Within transition-state theory on rev-vdW-DF2//r2SCAN+rVV10, the reaction N-H* + HfCp(NMe2)3 → N-Hf(C5H5)(NMe2)2* + HNMe2 (HfCp(NMe2)3 = (cyclopentadienyl)tris(dimethylamido)hafnium) at a full inhibitor layer of 2,2,6,6-tetramethyl-3,5-heptanedione (enol) (bound by Hthd + NH2* → C11H19O2* + NH3; 1.7 per nm²) on a-Si3N4 surface bearing 4.3 NH2 groups and 4.3 NH groups per nm² (1.16 nm² surface unit cell, gas-phase pressure of 10 Pa) (remark: not checked against measurements; from a constrained structure, not a true saddle; its edge-sharing tetrahedra may be unusually reactive; one patch of a glass that a learned potential made; the final products' energy is unknown; the slab has a lower form; with estimated vibrations) is found to have a log10 of the net rate per site in s⁻¹ at 150 °C, for this reaction in the absence of competing ones of -86.0, a log10 of the net rate per site in s⁻¹ at 250 °C, for this reaction in the absence of competing ones of -70.4 and a log10 of the net rate per site in s⁻¹ at 350 °C, for this reaction in the absence of competing ones of -59.7. The reaction O-H* + MoCp2H2 → O-MoH(C5H5)2* + H2 (MoCp2H2 = bis(cyclopentadienyl)dihydridomolybdenum) at a full inhibitor layer of bis(dimethylamino)dimethylsilane (bound by SiMe2(NMe2)2 + H* → SiC4H12N* + C2H7N; 2.1 per nm²) on amorphous SiO2 with 4.1×10¹⁴ OH/cm² (1.45 nm² surface unit cell, gas-phase pressure of 10 Pa) was studied in transition-state theory on HSE06-D3(BJ)//r2SCAN+rVV10 (remark: not checked against measurements; a spectator ligand has slipped on or left its metal; an unconfirmed saddle; one patch of a glass that a learned potential made; the separated products may be too high; the slab has a lower form; with estimated vibrations), where its log10 of the net rate per site in s⁻¹ at 150 °C, for this reaction in the absence of competing ones equals -28.9, its log10 of the net rate per site in s⁻¹ at 250 °C, for this reaction in the absence of competing ones equals -23.5 and its log10 of the net rate per site in s⁻¹ at 350 °C, for this reaction in the absence of competing ones equals -19.7. Within transition-state theory on optB88-vdW//r2SCAN+rVV10, the reaction Hf(NEtMe)4 → C12H31HfN4* + H* (by C-H scission; Hf(NEtMe)4 = tetrakis(ethylmethylamido)hafnium) at a full inhibitor layer of butanethiol (bound by BuSH → C4H9S* + ½ H2; 5.7 per nm²) on bare Ru(0001) (1.57 nm² cell, gas at 10 Pa) (remark: not checked against measurements; from a constrained structure, not a true saddle; the final products' energy is unknown; with estimated vibrations) is found to have a log10 of the net rate per site in s⁻¹ at 150 °C, for this reaction in the absence of competing ones of -66.4, a log10 of the net rate per site in s⁻¹ at 250 °C, for this reaction in the absence of competing ones of -55.1 and a log10 of the net rate per site in s⁻¹ at 350 °C, for this reaction in the absence of competing ones of -47.3. Within transition-state theory on r2SCAN+rVV10, the reaction [C6H5N]H* + HfCp2Me2 → [C6H5N]Hf(C5H5)2Me* + CH4 (HfCp2Me2 = bis(cyclopentadienyl)dimethylhafnium) at a full inhibitor layer of aniline (bound by aniline → C6H6N* + ½ H2; 2.0 per nm²) on clean (110) facet of W (1.48 nm² surface unit cell, gas-phase pressure of 10 Pa) (remark: not checked against measurements; with estimated vibrations) is found to have a log10 of the net rate per site in s⁻¹ at 150 °C, for this reaction in the absence of competing ones of -0.9, a log10 of the net rate per site in s⁻¹ at 250 °C, for this reaction in the absence of competing ones of -1.5 and a log10 of the net rate per site in s⁻¹ at 350 °C, for this reaction in the absence of competing ones of -1.8. The reaction O-H* + Hf(NMe2)4 → O-Hf(NMe2)3* + HNMe2 (Hf(NMe2)4 = tetrakis(dimethylamido)hafnium) at a full inhibitor layer of acetic acid (bound by AcOH + OH* → C2H3O2* + H2O; 5.4 per nm²) on amorphous Al2O3 with 7.2 OH per nm² (1.11 nm² cell, gas at 10 Pa) was studied in transition-state theory on optB88-vdW//r2SCAN+rVV10 (remark: not checked against measurements; a surface atom is drawn up, over an unknown barrier; one patch of a glass that a learned potential made; the reference layer relaxed to a lower form; the slab has a lower form; with estimated vibrations), where its log10 of the net rate per site in s⁻¹ at 150 °C, for this reaction in the absence of competing ones equals -16.8, its log10 of the net rate per site in s⁻¹ at 250 °C, for this reaction in the absence of competing ones equals -14.6 and its log10 of the net rate per site in s⁻¹ at 350 °C, for this reaction in the absence of competing ones equals -13.1.